Calculated properties

At the MS-PBEl level, MnRuP4 (space group P2/m) shows a magnetic moment per atom of 0.2 Bohr magnetons per atom. At the DFT (PBEsol) level, Ru2NiPt8Au (space group Pmm2) (2 + 2 superlattice) (remark: doubtful) shows a magnetic moment per atom of 0.1 Bohr magnetons per atom.